Computed values

- clean RuAl(110) surface, surface Ru atom (bonded to 6 Al and 4 Ru, and to O and C of the adsorbate; 0.1 Å above the adsorbate-free surface's top heavy atom; one of 3 alike) beside intact adsorbed tricarbonyl(1,3-cyclohexadiene)ruthenium, surface concentration Γ = 1.00 nm⁻²: r2SCAN ΔSCF on r2SCAN+rVV10 geometries (remark: its lab check passed, but had no case like this) core-level Ru 3d5/2 binding-energy shift (relative to the substrate's own line) 0.28 eV, initial-state part of the Ru 3d5/2 shift (relative to the substrate's own line) 0.34 eV, final-state (screening) part of the Ru 3d5/2 shift (relative to the substrate's own line) -0.06 eV